Calculated properties

[r²SCAN] Pt5AlP [#123]: enthalpy of formation = -0.66 eV/atom
[PBEsol] FeRhCoSi [#216]: enthalpy of formation = -0.37 eV/atom
[r²SCAN] VRh [#221], on the lattice of VCo: magnetization M = 0.87 μB/atom
[PET-MAD-S 1.6 (machine-learned potential)] Ti3TaSn2 [#164]: polycrystalline shear modulus in the Voigt-Reuss-Hill approximation = 62.34 GPa, VRH-averaged elastic modulus E = 161.5 GPa, stiffness matrix element C11 = 228.6 GPa, stiffness matrix element C12 = 108.7 GPa, stiffness matrix element C13 = 58.64 GPa, stiffness matrix element C33 = 275.6 GPa
[rVV10] Sn5SiP6 [#8] (remark: doubtful: it relaxed to a cell whose proportions differ from the given one's by over 8%): mean atomic volume = 26.4 Å³/atom
[r²SCAN] Zr3HfAl8 [P3m1]: enthalpy of formation = -0.59 eV/atom
[r²SCAN] ordered Sn0.25Ge0.25Si0.5O2 [#12]: me* = 0.33 m_e
[DD-PBE0+SOC] KVOBr3Cl [P1]: computed direct gap Eg,dir = 2.458 eV
[PBE0] ordered Sn0.5Ge0.5O2 [#109]: computed direct gap Eg,dir = 3.792 eV
[LDA] MgGa3 [#139]: average DOS within approximately ±0.2 eV of the Fermi level = 0.342 states/eV per atom, ⟨vF⟩ = 12.86 10⁵ m/s
[r2SCAN-L] cesium hydrosulfide [#87]: mean atomic volume = 25.7 Å³/atom
[DD-RSH-CAM] MgScNO [#123], +2.4% uniaxial strain along [001]: computed band gap = 2.32 eV
[MACE-MPA-0 (machine-learned potential)] MgCdHg2Te4 [Cm]: enthalpy of formation = -0.44 eV/atom
[PET-MAD-S 1.6+D3(BJ) (machine-learned potential)] In3GaTe2Se2 [R3m]: lowest Γ-point phonon frequency excluding acoustic modes (imaginary reported as negative) = 19.03 cm⁻¹
[PBEsol] Ga2Al2B3As7 [#119]: mean atomic volume = 18.5 Å³/atom
[HSE06] AgInSn [#8]: average DOS within approximately ±0.2 eV of the Fermi level = 0.333 states/eV per atom, ⟨vF⟩ = 12.69 10⁵ m/s
[revTPSS] RbPbSbBr2Cl4 [#5] (remark: doubtful: it includes the strain energy of another functional's geometry): enthalpy of formation = -1.20 eV/atom
[r²SCAN] KBiO2 [C2/c]: static dielectric constant κ = 12.4
[SOGGA] YCoSi [P4/nmm]: enthalpy of formation = -0.84 eV/atom
[PBEsol] Hf2VRu [#123] (remark: not the ground state): mean atomic volume = 16.8 Å³/atom
[PET-MAD-S 1.6+D3(BJ) (machine-learned potential)] MgZnO2 [I41/amd], -1.5% biaxial strain in the (001) plane: E_strained − E_unstrained = 4.063 meV atom⁻¹, average in-plane stress (σxx + σyy)/2 (tensile > 0) = -4.778 GPa
[PBEsol] ordered Mg0.2Cd0.8S0.4Se0.6 [#44], +3% biaxial strain in the (001) plane, other dimensions held (remark: without LO-TO splitting): highest optical phonon frequency at Γ = 298 cm⁻¹
[PBEsol] MgCu2GeTeSe3 [Cm] (remark: doubtful: the gap is so narrow that the bands may be crossed or inverted): computed band gap = 0.06 eV
[r²SCAN] TiCrNiAl [#216], +2.4% uniaxial strain along [001]: magnetization M = 1.25 μB/atom
[MACE-MPA-0 (machine-learned potential)] TiNiGe [#62], +1% uniaxial strain along [010] (remark: without LO-TO splitting): highest optical phonon frequency at Γ = 280 cm⁻¹
[PBEsol] Ti4WCu3 [P4/mmm]: polycrystalline transverse sound velocity = 2.559 km s⁻¹, Debye temperature ΘD from the average sound velocity = 351.1 K
[r²SCAN] W2Nb5 [R-3m]: average DOS within approximately ±0.2 eV of the Fermi level = 1.038 states/eV per atom
[PBEsol] BeSiN2 [I-42d]: highest zone-center phonon frequency of the computed cell = 961.6 cm⁻¹
[Stillinger-Weber (force field)] Hg7S3Te4 [Imm2]: mean atomic volume = 29.7 Å³/atom
[LDA (VWN)] NbTiAl [Imma]: average DOS within approximately ±0.2 eV of the Fermi level = 0.954 states/eV per atom
[r2SCAN+D3(BJ)] magnesium hafnate [#63]: mean atomic volume = 10.9 Å³/atom
[optPBE-vdW] ScIrNiIn [F-43m]: mean atomic volume = 16.6 Å³/atom